DFT results

We ran rev-vdW-DF2 on the band of the Si-O stretch of OH bonded to Si (mixed with the motion of the slab's own bonds; the lower in wavenumber of 2 such; one mode per cell) at the reacting site before the step O-H* + O-SiH3* → (O)2SiH2* + H2 (earlier: SiH3(NiPr2) binds at O-H and loses NiPr2 as HNiPr2) on a-SiO₂ (4.1 OH/nm²) (1.5 nm² surface cell) (remark: one small patch, and a learned potential made the glass) and found that its mean length of the stretching bonds is 1.642 Å.
We ran rev-vdW-DF2 on the band of the Si-Cl stretch of Cl bonded to Si (mixed with the motion of the slab's own bonds; one mode per cell) at the reacting site after the step HfCl4 → HfCl3* + Cl* on p(2×2) buckled-dimer reconstruction of clean Si(100) (1.2 nm² surface cell) (remark: the product may have lower forms) and found that its mean length of the stretching bonds is 2.095 Å.